ordered InP<sub>0.5</sub>As<sub>0.5</sub> (space group P-4m2, No. 115) by MACE-MPA-0 (machine-learned potential) → v<sub>t</sub> (polycrystal) 2.218 km/s, Θ<sub>D</sub> (elastic) 243.4 K
SiPb (space group F-43m, No. 216) by PBEsol → v<sub>t</sub> (polycrystal) 2.018 km/s, Θ<sub>D</sub> (elastic) 215.7 K
YSc<sub>2</sub>N<sub>3</sub> (space group Cmcm, No. 63) by r2SCAN → v<sub>t</sub> (polycrystal) 5.481 km/s, Θ<sub>D</sub> (elastic) 775.0 K
anatase-type ZrO<sub>2</sub> by r2SCAN → v<sub>t</sub> (polycrystal) 2.896 km/s, Θ<sub>D</sub> (elastic) 401.5 K [measured: ZrO2 (phase not stated): transverse speed of sound 3660 m/s (ceramic, sample density 5.70 g/cm3)]
Hf2TiNbN4 (space group Imma), Imma order with 62% unlike pairs by PET-MAD-S 1.6 (machine-learned potential) → v<sub>t</sub> (polycrystal) 3.282 km/s, Θ<sub>D</sub> (elastic) 491.5 K
In<sub>2</sub>VCS (space group P-6m2, No. 187) by BLYP → v<sub>t</sub> (polycrystal) 1.998 km/s, Θ<sub>D</sub> (elastic) 241.1 K
YHf<sub>2</sub>Zr (space group Pmm2, No. 25) by PBEsol → v<sub>t</sub> (polycrystal) 2.305 km/s, Θ<sub>D</sub> (elastic) 265.8 K
GaAlPSb (space group Pmm2, No. 25) by r2SCAN → v<sub>t</sub> (polycrystal) 3.143 km/s, Θ<sub>D</sub> (elastic) 357.3 K
YNbO<sub>4</sub> (space group P2/c, No. 13) by PBEsol → v<sub>t</sub> (polycrystal) 3.514 km/s, Θ<sub>D</sub> (elastic) 510.9 K
ordered Ge<sub>2.5</sub>Si<sub>0.5</sub>N<sub>4</sub> (space group R-3m, No. 166) by PBEsol → v<sub>t</sub> (polycrystal) 5.387 km/s, Θ<sub>D</sub> (elastic) 831.8 K
hcp In (space group P63/mmc), started as hcp by LDA → v<sub>t</sub> (polycrystal) 0.613 km/s, Θ<sub>D</sub> (elastic) 71.50 K [measured: In (A6 (tetragonal), I4/mmm): transverse speed of sound 710 m/s, or 0.71 km/s; In (tetragonal, I4/mmm): Debye temperature 109 K]
MgHg<sub>2</sub>ZnSe<sub>4</sub> (space group I-42m, No. 121) by SevenNet-l3i5 (machine-learned potential) → v<sub>t</sub> (polycrystal) 1.589 km/s, Θ<sub>D</sub> (elastic) 175.0 K
Al4PAs3 (space group I-42m) by PBE → v<sub>t</sub> (polycrystal) 3.544 km/s, Θ<sub>D</sub> (elastic) 413.2 K
GeSi3O8 (space group P2/m) by r2SCAN → v<sub>t</sub> (polycrystal) 6.474 km/s, Θ<sub>D</sub> (elastic) 1060 K
MgCd<sub>2</sub>ZnSe<sub>4</sub> (space group Imm2, No. 44) by PET-OMat-S (machine-learned potential) → v<sub>t</sub> (polycrystal) 1.947 km/s, Θ<sub>D</sub> (elastic) 215.2 K
ordered AlAs<sub>0.5</sub>Sb<sub>0.5</sub> (space group P-4m2, No. 115) by PBEsol → v<sub>t</sub> (polycrystal) 2.880 km/s, Θ<sub>D</sub> (elastic) 322.1 K
Y2ScInN4 (space group Cmme) by PET-OMat-S+D3(BJ) (machine-learned potential) → v<sub>t</sub> (polycrystal) 4.223 km/s, Θ<sub>D</sub> (elastic) 588.5 K
NbP (space group P6<sub>3</sub>/mmc, No. 194), starting prototype: NiAs by PBEsol → v<sub>t</sub> (polycrystal) 4.177 km/s, Θ<sub>D</sub> (elastic) 554.1 K
Cu<sub>3</sub>PS<sub>4</sub> (space group P2<sub>1</sub>, No. 4) by PET-OMAD-S (machine-learned potential) → v<sub>t</sub> (polycrystal) 2.300 km/s, Θ<sub>D</sub> (elastic) 298.4 K
W<sub>2</sub>IrPt (space group Pmm2, No. 25) by PBEsol → v<sub>t</sub> (polycrystal) 3.057 km/s, Θ<sub>D</sub> (elastic) 411.4 K
diamond-cubic Ge (space group Fd-3m) by PBE → v<sub>t</sub> (polycrystal) 2.936 km/s, Θ<sub>D</sub> (elastic) 335.1 K [measured: transverse speed of sound 3.26 km/s, Debye temperature 366 K (calorimetric, low-temperature limit)]
Ga<sub>3</sub>P<sub>2</sub>As (space group Imm2, No. 44) by PBEsol → v<sub>t</sub> (polycrystal) 3.296 km/s, Θ<sub>D</sub> (elastic) 395.1 K
CuAlAsBr (space group I2<sub>1</sub>2<sub>1</sub>2<sub>1</sub>, No. 24) by PBE → v<sub>t</sub> (polycrystal) 1.847 km/s, Θ<sub>D</sub> (elastic) 207.5 K
YSc<sub>4</sub>InN<sub>6</sub> (space group Cm, No. 8) by PBEsol → v<sub>t</sub> (polycrystal) 4.921 km/s, Θ<sub>D</sub> (elastic) 709.9 K